First-principles data

crystal & case & theory & remark & result \\
\hline
rutile TiO$_2$ with 2 Al_Ti and 1 V_O per 16-f.u. cell & lowest arrangement found, (100) film clamped to the lattice of RuO2, space group P1 & r2SCAN+rVV10 & not checked against measurements; the rutile cell can't hold a distortion that may lower it & average Al bond length 1.918 angstrom; d$_{min}$ of Al bonds 1.879 angstrom; effective number of neighbours coordinating aluminum 5.9; maximum atomic displacement of Al relative to its ideal position 0.07 angstrom; average Ti bond length 1.937 angstrom; d$_{min}$ of Ti bonds 1.754 angstrom \\
gas-phase fragmentation of the SbOF$_2$⁻ anion to F⁻ and neutral SbOF & - & ωB97M-V//ωB97X-D3(BJ) & not checked against measurements & dissociation energy at 0 K 3.55 eV \\
lone Na adatom on a suspended 1H-MoS$_2$ sheet, one layer thick, where the three S columns around one ring are vacant & where it lands & r2SCAN+rVV10 & - & net Bader charge of Na 0.88 e; Hirshfeld magnetic moment of Na 0.00 μ_B; net magnetic moment (spin) 1 μ_B; r$_{min}$(Na–Mo) 3.19 angstrom \\
gaseous AuBr3 & name: gold tribromide & ωB97X-D3(BJ) & - & smallest gold–bromine internuclear separation (central atom to ligand) 2.346 angstrom; max. central atom-ligand distance d(Au-Br) 2.366 angstrom; smallest angle subtended at gold by two bonded bromine atoms 95 °; maximum bond angle θ(Br-Au-Br) 170 ° \\